At the level of a mean-field microkinetic model on r²SCAN+rVV10//rev-vdW-DF2 (worse than guessing on published processes), thermal ALD of Ir on Ir(211) from Ir(acac)3, then SiH4 (doses: 10 Pa for 2 s then 100 Pa for 10 s, with 5 s purges, acac: acetylacetonate) (remark: this model missed its lab check; every site acts as a step edge in the model; the model has no sink for the precursor's carbon, so any that stays limits growth; no growth of Ir, with solid Ir3Si4 favoured; that may be false, as this functional puts deposition too far uphill) shows a net growth per cycle (GPC) of Ir at 100 °C of 0.00 atoms/nm² and a net growth per cycle (GPC) of Ir at 200 °C of 0.00 atoms/nm².
At the optB88-vdW//rev-vdW-DF2 level, CH2CNCCH(ads) → CHCN(ads) + CH2C(ads) on mixed-terminated (Co/Si) CoSi2(110) (remark: not checked against measurements) shows an energy change of the surface reaction, each species adsorbed on its own of 0.16 eV.
At the r²SCAN with a full core hole level, an O atom (neighbours In at 2.07 Å (which has 6 O), In at 2.07 Å (6 O), In at 2.15 Å (6 O)) in amorphous indium-zinc oxide (5:1 In:Zn) (sample 2, generated by quenching, no defect introduced, smeared by 1 eV, energy axis anchored to the peak position measured for ZnO) (remark: such values missed their lab check; a learned potential made the glass) shows an O K-edge absorption onset at a cross section of 0.25 Mb of 531.41 eV, an O K-edge absorption centroid position in the 528–548 eV window of 537.97 eV, a X-ray absorption peak energy E_p (O K edge, 1st of 4 peaks) of 533.6 eV, an O K-edge absorption peak energy (2nd of 4 peaks) of 537.7 eV, an O K-edge XANES peak position (peak 3 of 4) of 540.0 eV and a photon energy of the 4th of 4 absorption maxima at the oxygen K edge of 543.3 eV.
At the PBE0-D3(BJ)//ωB97X-D3(BJ) level, the gas-phase reaction between Ti(CH3)Cl3 and atomic H yielding Ti(CH2)Cl3 and H2 by abstraction (remark: the same calculation in ωB97M-V missed its lab check on transition metals' reaction enthalpies) shows a H(products) − H(reactants) at 298 K of -12.2 kJ mol⁻¹.
At the r2SCAN level, a Ga atom (bonded to 6 O; 3.94 Å from the defect) at interstitial H (charge +1; as a hydroxyl; nearest metals Ga at 2.6 Å, Ga at 2.6 Å, Ga at 2.7 Å, Ga at 3.1 Å and In at 3.3 Å) in amorphous indium-gallium oxide (1:2 In:Ga) (remark: such values missed their lab check; a learned potential made the glass; includes a lasting rearrangement of the glass) shows a gallium-71 quadrupolar coupling C_Q of 8.5 MHz and a quadrupole asymmetry parameter η of 0.52.
At the PBEsol on r²SCAN geometries level, Ca diffusion via vacancies in NbB2 in P6/mmm (substitutional on the Nb site, paired with V_Nb) (remark: the same calculation in r2SCAN missed its lab check) shows a Q at fixed vacancy concentration of 6.45 eV.
At the r²SCAN ΔSCF on HSE06 geometries level, an O atom (bonded to 1 H at 0.98 Å and 3 In at 2.19 to 2.28 Å; bonded to the added H; 3.1 Å into the amorphous In2O3 from the interface) at an In vacancy with added 3 H (charge +6; 3.0 Å into the amorphous In2O3 from the interface) in a stack of amorphous HfO2 film on amorphous In2O3 (remark: atoms' shifts narrowly missed their lab check; one small model of the interface; includes a wider rearrangement of the stack; an unsure alignment) shows an O 1s chemical shift relative to the same atom in the absence of the defect of 2.67 eV.
At the r²SCAN+rVV10 on rev-vdW-DF2 geometries level, an ordered monolayer of the thiol C6H6S (R-SH → RS* + H*, R = phenyl, H* on a surface anion) on adsorbate-free monoclinic ZrO2(001) surface (areal density 2.48 nm⁻², 2-molecule supercell) (remark: this kind of calculation missed its lab check; such changes were mostly too negative; the surface may rebuild to a lower form) shows a work function shift relative to the uncoated surface, from the vacuum potential step in the absence of band bending of -0.70 eV.
According to RPBE on r²SCAN geometries, a substitutional Be impurity at the N site (Be_N) in VN in P-6m2 (rich limits from the elemental reference phases or the onset of spontaneous vacancy formation, neglecting secondary compound phases) (remark: not checked against measurements; a structure wasn't relaxed in its final electronic state) has a heat of solution of bulk beryllium at the V-rich limit of 3.74 eV and a heat of solution of bulk beryllium at the N-rich limit of 5.69 eV.
According to rev-vdW-DF2, solid Cr(C7H8)(C7H5N) (C7H8 has SMILES Cc1ccccc1, C7H5N has SMILES N#Cc1ccccc1) (orthorhombic molecular crystal in Pbca with 8 formula units in the unit cell) has a volumetric mass density of 1.560 g/cc, a shortest cell axis length of 12.049 angstrom, a second-shortest cell length of 12.900 angstrom, a length of the longest crystallographic axis of 13.548 angstrom and a wavenumber of the softest optical mode at Γ of 14 cm⁻¹.
According to PBEsol, the band of the Si-N stretch of NH bonded to Ru and Si (one mode per cell) at the reacting site after the step N-H* + RuCp2 → N-Ru(C5H5)* + CpH on β-Si3N4(0001) with 6.0 NH2 and 6.0 NH per nm² (1.5 nm² cell) (remark: such values missed their lab check in r2SCAN+rVV10; the product may have lower forms) has a harmonic wavenumber of 871 cm⁻¹.
At the rev-vdW-DF2 level, gaseous Fe2(C4H14NSi2)4 in the saturated vapor over solid Fe2(C4H14NSi2)4 (C4H14NSi2 has SMILES C[SiH](C)[N-][SiH](C)C) (molecular crystal, space group P-1, 1 formula unit per primitive cell) (remark: this method missed its lab check on differences between like compounds; melting and decomposition are ignored; this method overstates metal-organics' vapor pressures, on average over tenfold; the crystal's bond lengths may be wrong, to judge by measurements; this functional's sublimation energies depend on the pseudopotentials) shows a vapor mole fraction y_i at P_sat = 1 Torr of 0.66.
According to PBEsol, polar orthorhombic (Pca21) ZrO2 with Ti on 12.5% of the cation sites ((111) film at -2% biaxial strain, one quasi-random Zr28Ti4O64 cell, uniform polarization reversal through the tetragonal structure) (remark: the same calculation in r2SCAN+rVV10 missed its lab check; the tetragonal structure is distorted; real films switch at far lower fields) has an intrinsic coercive field from the maximum slope of the switching path, forward of 11.1 MV/cm and an ideal coercive field from the steepest point of the switching energy profile, backward of 9.5 MV/cm.
According to LAK on r²SCAN geometries, an O atom (bonded to 2 In and 1 Zn; 3.98 Å from the defect) at interstitial H (charge +1; as a hydroxyl; nearest metals Zn at 2.4 Å, Ga at 2.5 Å, Zn at 2.5 Å, In at 2.9 Å and In at 3.1 Å) in amorphous In-Ga-Zn oxide (In:Ga:Zn = 3:2:1) (remark: such values missed their lab check; a learned potential made the glass) has a nuclear quadrupole coupling constant C_Q of ¹⁷O of 4.03 MHz.
At the r²SCAN with a full core hole level, an O atom (neighbours Zn at 1.96 Å (which has 4 O), Zn at 2.01 Å (4 O), Zn at 2.06 Å (4 O), Zn at 2.08 Å (5 O)) in amorphous indium-zinc oxide (1:5 In:Zn) (sample 3, generated by quenching, no defect introduced, smeared by 1 eV, energy axis anchored to the peak position measured for ZnO) (remark: not checked against measurements; a learned potential made the glass) shows an oxygen K-edge photoabsorption cross section at peak 1 of 3 of 1.32 Mb, an oxygen K-edge photoabsorption cross section at peak 2 of 3 of 0.76 Mb and an O K-edge NEXAFS cross section at the 3rd of 3 maxima of 0.48 Mb.
At the optB88-vdW//rev-vdW-DF2 level, a SiH2CH3 adsorbate on Si-terminated Mo3Si(110) bearing 17.7 F atoms nm⁻² (cell cross-section 1.35 nm^2) (remark: the same calculation in rev-vdW-DF2 missed its lab check on clean surfaces; the surface itself rearranges; the layer rearranges into a higher form than its reference, and a lower one may exist; an adsorbed state may be short-lived) shows a formation energy relative to CH4(g), SiH4(g) and H2(g) of 1.22 eV and a ΔΔE_ads vs. clean surface (positive = weaker binding) of 2.11 eV.
According to r2SCAN, a N–vacancy defect pair (NTe–VTe) in ZnTe (charge +1, Cs symmetry, local vibrational mode: the 6th highest of 6 found about its light atoms, mostly of atoms other than the defect's N, in a phonon gap) (remark: the structure may be metastable in r2SCAN; further local modes may be missing) has a mode KE fraction on one Zn at 1.99 Å from defect N (higher of 2 values) of 0.19, a mode KE fraction on one Zn at 1.99 Å from defect N (lower of 2 values) of 0.18, a kinetic energy distribution (KED) fraction for one zinc atom 1.93 Å from the defect's nitrogen of 0.07, a kinetic energy distribution (KED) fraction for one zinc atom 2.01 Å from the defect's nitrogen of 0.04 and a kinetic energy distribution (KED) fraction for the N atom in the defect of 0.02.
According to HSE06 ΔSCF on r²SCAN+rVV10 geometries, a C atom (bonded to 3 H and Al; one of 4 alike) of intact adsorbed [AlMe2Cl]2 on hydroxylated α-cristobalite SiO2(101) (single silanols, 4.9 OH/nm²) (coverage 0.61 × 10¹⁴ cm⁻²) (remark: not checked against measurements; partly dissociated, with a bond stretched by over 18%) has a core-level C 1s binding-energy shift (relative to C bonded to 3 H and Al in gaseous [AlMe2Cl]2) of -0.71 eV.
According to ωB97X-D3(BJ), the reactant complex of the gas-phase ligand exchange Sc(Me-amd)Cp2 + AlH3 → ScHCp2 + AlH2(Me-amd) (singlet; Me-amd: N,N'-dimethylacetamidinate) has a d(Al–N) for the bond formed by the reaction of 2.04 angstrom and a MBO(Al–N) for the bond formed during the reaction of 0.49.
At the RPBE//r²SCAN+rVV10 level, the removal of one surface atom as Mo(g) on Br/Mo(211) with 1.0 Br atoms nm⁻² adsorbed on the originally clean surface (0.97 nm^2 surface supercell) (remark: not checked against measurements; an upper bound; its electronic state is in doubt; r2SCAN+rVV10's magnetism here may be an artefact) shows a ΔE_rem (minimum over sites found, any ligands supplied by the surface) of 6.67 eV.
At the ωB97M-V//r²SCAN+rVV10 level, the reaction Sr* + F* + iPrOH(g) → Sr(OiPr)* + HF(g) at a top Sr atom (originally bonded to 7 F) on SrF2 (111) surface (1.29 nm^2 surface supercell) (remark: not checked against measurements) shows a ΔE_uptake of the ligand of 0.68 eV.
At the DD-r²SCAN + one-dimensional multiphonon theory with HSE06 coupling level, As on N's site in wurtzite AlN in P63mc (net spin 2 μB at charge +2 and 1 μB at charge +1) (remark: the spin is unsure; from an extrapolated curve; other routes probably dominate; such values missed their lab check badly, and real capture can be far faster) shows a direct multiphonon hole capture cross-section at room temperature, charge state +1 of 2.2e-21 cm².
According to PBE0-D3(BJ)//ωB97X-D3(BJ) (ωB97X-V for some structures), the product complex of the gas-phase ligand exchange WH(O)Cl3 + AlH3 → WH2(O)Cl2 + AlH2Cl (singlet) (remark: not checked against measurements) has an enthalpy minus the summed enthalpies of the isolated reactants, all at 298 K of -177.4 kJ mol⁻¹.
At the r2SCAN level, a Mg–O defect pair (MgSi–OC) in 4H-SiC (minimum-energy configuration at every charge state) (remark: not checked against measurements) shows a charge-state transition level (1+/0) referenced to the VBM of 0.14 eV, a d(E_T − E_V)/dp, +1/0 level of 0 meV/GPa and a pressure coefficient of the energy separation from the (+1/0) level up to the CBM of 2 meV/GPa.